First-principles data

Crystal	System	Functional	Result
second transition state in the aqueous cleavage of the Si-N bond of Si(NH2)(OH)2-NH2 (a cluster model of silicon nitride) by HO2⁻ (keeping its O-O bond)	3 further explicit waters, etchant at 1 mol/L, associative path; at this point: 2 H transfers	ωB97M-V/SMD//B3LYP-D4	Si-N Wiberg bond order (bond to the leaving group) 0.55; intrinsic atomic orbital charge on the central Si 1.78 e; intrinsic atomic orbital charge on the leaving N -0.91 e
first intermediate in the aqueous cleavage of the Si-N bond of SiCl(OH)2-NHSiH3 (a cluster model of nitride with leftover Cl) by H2PO4⁻	3 further explicit waters, etchant at 1 mol/L, associative path; at this point: adduct	ωB97M-V/SMD//B3LYP-D4	Si-N Wiberg bond order (bond to the leaving group) 0.78; intrinsic atomic orbital charge on the central Si 1.75 e; intrinsic atomic orbital charge on the leaving N -1.19 e
third transition state in the aqueous cleavage of the Si-N bond of Si(NHSiH3)F2-NHSiH3 (a cluster model of silicon nitride) by two HF	3 further explicit waters, etchant at 1 mol/L, its parts already together, associative path; at this point: H transfer	ωB97M-V/SMD//B3LYP-D4	Si-N Wiberg bond order (bond to the leaving group) 0.57; intrinsic atomic orbital charge on the central Si 1.96 e; intrinsic atomic orbital charge on the leaving N -0.97 e
first transition state for cleavage of the Si-N bond in the silicon nitride cluster model Si(NH2)2(OH)-NHSiH3 by aqueous HF2⁻	1 further explicit water, etchant at 1 mol/L, associative path; at this point: Si-F forms	ωB97M-V/SMD//B3LYP-D4	Si-N Wiberg bond order (bond to the leaving group) 0.75; intrinsic atomic orbital charge on the central Si 1.81 e; intrinsic atomic orbital charge on the leaving N -1.20 e; Si-F Wiberg bond order (forming bond) 0.15
fourth transition state in the aqueous cleavage of the Si-N bond of Si(NH2)2(OH)-NHSiH3 (a cluster model of silicon nitride) by acid hydrolysis with H3O⁺	4 further explicit waters, etchant at 1 mol/L, associative path; at this point: Si-O forms	ωB97M-V/SMD//B3LYP-D4	Si-N Wiberg bond order (bond to the leaving group) 0.69; intrinsic atomic orbital charge on the central Si 1.79 e; intrinsic atomic orbital charge on the leaving N -1.17 e; Si-O Wiberg bond order (forming bond) 0.11
first intermediate in the aqueous cleavage of the Si-N bond of Si(OH)3-N(SiH3)2 (a cluster model of silicon nitride) by H2O2 (keeping its O-O bond)	3 further explicit waters, etchant at 1 mol/L, associative path; at this point: adduct	ωB97M-V/SMD//B3LYP-D4	Si-N Wiberg bond order (bond to the leaving group) 0.66; intrinsic atomic orbital charge on the central Si 1.82 e; intrinsic atomic orbital charge on the leaving N -1.34 e